Simulation summary

Crystal  Space group  Case  Functional  Remark  Result
the reaction Ni(iPr-amd)2* → Ni(CH3CH(CH2)NC(CH3)NCH(CH3)CH3)(iPr-amd)* + H* on Al/Ni-terminated NiAl(110) precovered with 2.4 CH3 per nm²  -  1.64 nm² cell, iPr-amd: N,N'-diisopropylacetamidinate  harmonic transition-state theory on optB88-vdW//rev-vdW-DF2  the same calculation in rev-vdW-DF2 missed its lab check on clean surfaces' barriers; any barrier to entering the layer is left out; may be too fast, as any rise to the separated fragments isn't counted  log10 of the reaction probability per collision from the gas (300 °C, if the layer doesn't block it) -2.6
ZrPdSi (zirconium palladium silicide)  Pnma, #62  relaxed using the r2SCAN functional, b the shortest axis and c the longest  r²SCAN + Boltzmann transport with a constant relaxation time  this method missed its lab check on Hall coefficients for a constant mean free path  ordinary weak-field Hall coefficient at 295 K (negative if electron-like) (field along a) -214 ×10⁻¹⁰ m³/C; ordinary weak-field Hall coefficient at 295 K (negative if electron-like) (field along b) 64.6 ×10⁻¹⁰ m³/C; ordinary weak-field Hall coefficient at 295 K (negative if electron-like) (field along c) 22.7 ×10⁻¹⁰ m³/C; ordinary weak-field Hall coefficient at 295 K (negative if electron-like) (averaged over directions) -42.3 ×10⁻¹⁰ m³/C
the gas-phase dissociative ionization e⁻ + LuCl3 → LuCl2⁺ + Cl + 2 e⁻  -  -  PBE0-D3(BJ)//ωB97X-D3(BJ)  not checked against measurements  thermochemical threshold energy at 0 K 12.10 eV
HfZrO4 (hafnium zirconium oxide)  Cmmm, #65  substitutional Na impurity at the Hf site  DFT-r2SCAN  -  distance from the Na atom to its nearest neighbour, O (charge -1) 2.12 Å; displacement of the Na atom from the lattice site (charge -1) 0.28 Å; distance from the Na atom to its nearest neighbour, O (charge -2) 2.20 Å; displacement of the Na atom from the lattice site (charge -2) 0.06 Å
RuB2 (ruthenium boride)  Pmmn, #59  -  RPBE//rev-vdW-DF2  not checked against measurements; has imaginary modes  harmonic free energy of formation at 200 °C -0.304 eV/atom; harmonic free energy of formation at 300 °C -0.305 eV/atom; harmonic free energy of formation at 400 °C -0.307 eV/atom
elementary step CH3CC* → CH2CC* + H* on the Si-terminated (011) surface of PtSi (axes b < a < c)  -  -  rev-vdW-DF2  this method missed its lab check  activation barrier from the adsorbed reactant 1.23 eV
diamond-cubic Ge  Fd-3m, #227  vanadium substitutional, charge state -1, 2 unpaired electrons  DFT-HSE06  from a small supercell, whose images affect the defect strongly  distance from V to Ge (the 4 nearest Ge) 2.47 Å; stretching force constant between V and Ge (the 4 nearest Ge) 8.0 eV/Å²
the reaction NH3* + F* → NH2* + HF* on Ni-terminated δ-Ni2Si(100) (axes b < a < c)  -  -  harmonic transition-state theory on rev-vdW-DF2  this method missed its lab check on barriers  log10 of the forward rate constant in s⁻¹ (200 °C, per site at unit coverages) 1.2; log10 of the forward rate constant in s⁻¹ (300 °C, per site at unit coverages) 3.2; log10 of the forward rate constant in s⁻¹ (400 °C, per site at unit coverages) 4.7; log10 of the backward rate constant in s⁻¹ (300 °C, per site at unit coverages) 11.4
wurtzite GaN  -  substitutional Pt impurity at the Ga site, charge 0, spin 3/2, about C3v symmetry, nucleus: Ga with 4 N at 1.93 to 1.95 Å, 3.2 Å from the atom with the most spin, mean of 3 alike  DFT-HSE06  the isotropic part lacks core polarization  isotropic ⁶⁹Ga hyperfine coupling a -1.59 MHz; axial ⁶⁹Ga hyperfine coupling b (A∥ = a + 2b) 0.88 MHz
H2O adsorption on Si(100)-2×1 with a single H on each atom of every dimer  -  associative (non-dissociative) adsorption at 0.85 nm⁻²  r²SCAN+rVV10  not checked against measurements  adsorption energy (negative if bound) -0.25 eV
substitutional Nb on the S site in freestanding 2H-MoS2 monolayer  -  -  DFT-HSE06  such sites, shapes and spins missed their lab check  net spin moment (charge +1) 0.0 μB; distance from the Nb atom to its nearest neighbour, Mo (charge +1) 2.55 Å; Bader charge of the Nb atom (charge +1) 1.07 e; net spin moment (charge 0) 1 μB; distance from the Nb atom to its nearest neighbour, Mo (charge 0) 2.62 Å; Bader charge of the Nb atom (charge 0) 0.99 e
bare anatase TiO2(101)  -  etch step (*F)(*O)TiF3 → the surface without it + TiF4(g) (TiF4 leaving; once the site has reacted with 4 HF), 1.16 nm² cell  r²SCAN+rVV10  the saddle covers only part of the step  zero-point correction to the activation barrier (from an intermediate) -0.01 eV
SiO2 on the polar planes of SiC (4H polytype, model 4)  -  O atom (bonded to 2 Si at 1.63 to 1.65 Å with an angle of 131°; 3.0 Å from the defect's centre; 0.9 Å into the amorphous SiO2 from the interface at the Si face (0001) of 4H-SiC) at a regular C-C bond with added H (charge -1; 0.5 Å into the 4H-SiC from the interface at the Si face (0001) of 4H-SiC) in a stack  DFT-HSE06  one small model of the interface; the named bond stays whole, and another breaks  intrinsic-atomic-orbital (IAO) charge of O (ground state) -0.91 e
the gas-phase protolysis MoH2Cp2 + HI → MoHCp2I + H2  -  -  transition-state theory with Eckart tunneling on r²SCAN-D4//ωB97X-D3(BJ)  the same calculation in ωB97M-V missed its lab check on rates  log10 of the rate constant in cm³ molecule⁻¹ s⁻¹ (100 °C, high-pressure limit) -22.4; log10 of the rate constant in cm³ molecule⁻¹ s⁻¹ (200 °C, high-pressure limit) -20.4; log10 of the rate constant in cm³ molecule⁻¹ s⁻¹ (300 °C, high-pressure limit) -19.1; log10 of the rate constant in cm³ molecule⁻¹ s⁻¹ (400 °C, high-pressure limit) -18.1
a-InGaZnO (In:Ga:Zn = 1:1:2)  -  In atom (with a share of the trapped electrons; neighbours O at 2.14, 2.14 and 2.29 Å; nearest metal Zn at 2.63 Å; 3.89 Å from the defect) at interstitial H (charge -1; as a hydroxyl; nearest metals Zn at 2.3 Å, Zn at 2.4 Å, In at 2.5 Å, Zn at 2.8 Å and Zn at 3.1 Å)  DFT-r2SCAN  a learned potential made the glass; metals trap two of the electrons, and in HSE06 such forms are almost never as stable as charge +1  gain of s electrons in the atom's sphere (relative to the same atom without the defect) 0.23
reaction Hf(N(CH3)2)(NH)* + H* → Hf(NH)* + HN(CH3)2* on Hf/N-terminated HfN(100)  -  -  harmonic transition-state theory on rev-vdW-DF2  this method missed its lab check on barriers; the program warned about an electronic state; the saddle is only one stage's, and another may be higher; DFT didn't follow the whole path  log10 of the forward rate constant in s⁻¹ (200 °C, per site at unit coverages) -11.5; log10 of the forward rate constant in s⁻¹ (300 °C, per site at unit coverages) -7.0; log10 of the forward rate constant in s⁻¹ (400 °C, per site at unit coverages) -3.9; log10 of the backward rate constant in s⁻¹ (300 °C, per site at unit coverages) 7.1
Rh interstitial in a-Ta4N5  -  initially placed in the largest voids and relaxed, averaged over sites  DFT-r2SCAN  a learned potential made the glass  Bader charge of Rh (at rest) -0.48 e; Bader volume of Rh (at rest) 18.1 Å³; magnetic moment of Rh (at rest) 0.0 μB; distance from Rh to its nearest atom (at rest) 2.19 Å
a-SiO2 (4.1 OH/nm²)  -  tetrakis(dimethylamido)hafnium adsorbed on a full inhibitor layer of 1,2,4-triazole (bound by triazole + OH* → C2H2N3* + H2O; 3.4 per nm²), simulation cell cross-section 1.45 nm²  r²SCAN+rVV10  one patch of a glass that a learned potential made; the slab has a lower form  shortest distance from the molecule's Hf to an inhibitor's N 2.48 Å; height of the precursor's Hf above the undisturbed layer's top heavy atom 0.7 Å; net Bader charge of the adsorbed molecule 0.02 e
manganese–tungsten neutral-atom pair in isolation  -  lowest-lying state found, unrestricted orbitals  scalar-relativistic LDA  unlike r2SCAN's  net number of unpaired spins (0.7 Å apart) 1
180° ferroelectric domain wall lying in the (10-10) plane of wurtzite MgTe  -  zigzag-type domain wall, IDB* configuration, strained biaxially by +3% transverse to the polar axis  r²SCAN+rVV10  not checked against measurements  wall energy 53.8 mJ/m²; barrier for the whole wall to move one step 123.2 mJ/m²; change in polarization across the wall 80.0 μC/cm²
Ca2MgPt2  Immm  -  DFT-HSE06  not checked against measurements  ballistic conductance per area (across the (111) plane) 0.534 ×10¹⁵ S/m²; ballistic conductance per area (mean over all planes) 0.506 ×10¹⁵ S/m²
perovskite-type CaTiO3  -  (111) film clamped to the lattice of SrRuO3, space group Pc, pseudocubic axes a ≤ b ≤ c  DFT-PBEsol  not checked against measurements  mean polar displacement of Ti along a 0.049 Å; mean polar displacement of Ti along b 0.049 Å; mean polar displacement of Ti along c 0.099 Å
β-Si3N4(0001) with 6.0 NH2 and 6.0 NH per nm²  -  band of the antisymmetric N-H stretch of NH2 bonded to Si (2 modes per cell) at the reacting site after the step N-MoF5* + NH3 → N-MoF4(NH2)* + HF (earlier: MoF6 binds at N-H and loses F as HF; one surface proton had also moved), 1.5 nm² cell  DFT-PBEsol  not checked against measurements; the product may have lower forms; rough, from few k-points  infrared intensity (per cell, summed over both in-plane directions) 140 km/mol
Ca:Hf0.5Zr0.5O2, monoclinic P21/c, with Ca on 3.12% of cation sites, compensating V_O on 1.56% and uncompensated V_O on 3.12% of O sites  -  no applied stress, one SQS realization with cell contents Zr16Hf15CaO61  r²SCAN+rVV10  not checked against measurements  Hill bulk modulus 180 GPa; Hill shear modulus 89 GPa
InGaZnO4 (indium gallium zinc oxide)  P2/m, #10  substitutional P impurity at the O site, cation-ordered structure, O site coordinated by 2 Ga + 2 Zn, average distance 2.03 Å, total magnetic moment 1 μB for q = 0 and 0 μB for q = -1, metastable configuration for q = -1  DD-r²SCAN  one charge is never the lowest (negative U)  mass-weighted displacement ΔQ between the charge states (0/-1) 5.17 amu^½ Å; largest displacement of an atom between the charge states (0/-1) 0.40 Å
the reaction cyclo[CH(O)CH2CHCHCHCH]* → cyclo[CH(O)CHCHCHCHCH]* + H* on Rh(111)  -  -  harmonic transition-state theory on RPBE//rev-vdW-DF2  the saddle is mainly another motion than the bond's breaking  log10 of the forward rate constant in s⁻¹ (200 °C) 8.8; log10 of the forward rate constant in s⁻¹ (300 °C) 9.5; log10 of the forward rate constant in s⁻¹ (400 °C) 10.0; log10 of the backward rate constant in s⁻¹ (300 °C, per site at unit coverages) 4.6
amorphous In-Ga-Zn oxide (In:Ga:Zn = 3:1:1)  -  Zn atom (neighbours O at 1.98, 1.98 and 2.00 Å; H at 1.82 Å; nearest metal In at 3.11 Å; 1.82 Å from the defect) at an O vacancy holding two H (charge +1; as two H on metals; the missing O was bonded to 1 In and 3 Zn; nearest metals Zn at 2.0 Å, Zn at 2.1 Å, In at 2.2 Å, Zn at 2.8 Å and Zn at 3.3 Å)  LAK on r²SCAN geometries  a learned potential made the glass; the structure isn't a minimum in HSE06; this form is never the stable one in HSE06  net s spin on the atom (in its PAW sphere) -0.004 electrons; net p spin on the atom (in its PAW sphere) 0.014 electrons; net d spin on the atom (in its PAW sphere) 0.033 electrons
perovskite-type SrTiO3 in which calcium replaces 4 of the strontium atoms in 8 formula units  -  one quasi-random cell, (001) film clamped to the lattice of LaNiO3, space group Pm, pseudocubic axes a ≤ b  DFT-PBEsol  not checked against measurements; the perovskite cell's tilts and polarity may come from its cation order; for one orientation of the dopants; omits the quantum motion that keeps real SrTiO3 non-polar; includes local shifts around the defects  mean polar displacement of Ti along a 0.000 Å; mean polar displacement of Ti along b 0.009 Å; mean polar displacement of Ti along c 0.143 Å
wz-GaN with a cation-site In concentration of 33.3%  -  (0001) layer biaxially strained by +2%, one quasi-random Ga32In16N48 structure, one polar domain  DFT (LDA)  not checked against measurements  piezoelectric constant e33 1.25 C/m²; piezoelectric constant e31 -0.35 C/m²; piezoelectric constant e15 -0.27 C/m²; piezoelectric constant e31,f of a clamped film -0.74 C/m²
elementary step cyclo[CH2CH2CH2CHCHCH]* → 1,3-CHD* + H* over Ru(10-15)  -  chd: 1,3-cyclohexadiene  rev-vdW-DF2  this method missed its lab check  activation barrier from the adsorbed reactant 0.18 eV
nitrogen-incorporated SiO2 on Si(001)  -  Si dangling bond (backed by three Si, a centre of the Pb family) near the interface, 1.0 Å into the Si from interface 1, total charge 0, reaction: Si• + H2 → Si-H + H  LC-ωPBE  one path at one site in one model; the released atom ends up bonded, not free; the same calculation in HSE06 missed its lab check  energy of the initial state relative to the neutral dangling bond alone and H2 in the gas 0.86 eV; energy of the transition state relative to the neutral dangling bond alone and H2 in the gas 1.40 eV; energy of the final state relative to the neutral dangling bond alone and H2 in the gas 0.94 eV; reaction energy from separated reactants to separated products 1.20 eV
B segregant at the N-terminated Rh(111)/TiN(111) coincidence interface  -  1 solute per 1.00 nm², 16:13 surface unit cell match, twist angle 13.9°, TiN strain -0.4% and -0.4%  RPBE  the same calculation in r2SCAN missed its lab check; an idealized interface, with no sites tried inside the TiN  Rice-Wang change in the work of separation per solute atom (negative if embrittling) (solute on the TiN fracture surface) -1.19 eV